Simulation summary

When the surface step with line direction [011] on the (100) plane of copper (space group #225) (unreconstructed, one layer high, from the vicinal (7 -1 1) surface with terraces 8.8 Å wide) is calculated with DFT (PBEsol) (remark: rough, as it depends on the slab's thickness; such dipoles came out smaller than the few measured ones), the step dipole moment per repeat unit (positive when it reduces the work function) is 0.041 D.

When the densely packed step exposing a triangular microfacet (step B) on the (111) facet of nickel disilicide (fluorite structure, unreconstructed, terrace ending in a whole Si-Ni-Si layer, one layer high, from the vicinal (553) surface with terraces 14.3 Å wide, second lowest-energy edge termination in PBEsol at midway chemical potentials, whose least coordinated atom is Ni with 4 neighbours, with 1 fewer Si atom per period than the crystal and its terraces would have) is calculated with DFT (PBEsol) (remark: rough, as it depends on the slab's thickness; such dipoles came out smaller than the few measured ones), the step dipole moment per repeat unit (positive when it reduces the work function) is -0.167 D.

We ran RPBE on rescaled PBEsol geometries on the step along [001] on the (110) surface of MoSi2 (C11b structure, unreconstructed, one layer high, from the vicinal (310) surface with terraces 4.5 Å wide) (remark: such dipoles came out smaller than the few measured ones) and found that its step dipole moment per repeat unit (positive when it reduces the work function) is -0.428 D.

When the ledge along [010] on the (100) surface terminated by the Al layer of nickel monoaluminide (space group #221) (unreconstructed, one layer high, from the vicinal (301) surface with terraces 8.6 Å wide, lowest-energy edge termination in PBEsol at midway chemical potentials, whose least coordinated atom is Al with 8 neighbours, with 0.5 fewer Al atoms per period than the crystal and its terraces would have) is calculated with LDA on rescaled PBEsol geometries (remark: such dipoles came out smaller than the few measured ones), the step dipole moment per repeat unit (positive when it reduces the work function) is -0.165 D.